Q: What does r2SCAN give for rhombohedral Na3VO3S (space group R3c, rhombohedral) (remark: signs depend on the cell's orientation)?
A: The second-harmonic coefficient (d33) is 5.59 pm/V, the second-harmonic coefficient (d31) is -4.00 pm/V and the second-harmonic coefficient (d22) is -0.77 pm/V.

Q: What does r2SCAN give for rhombohedral NaBa3NbO6 (space group R-3c, rhombohedral) (at T = 600 K)?
A: The median free path (heat carriers) is 18 nm, the median speed (heat carriers) is 2.5 km/s and the median lifetime (heat carriers) is 7.0 ps.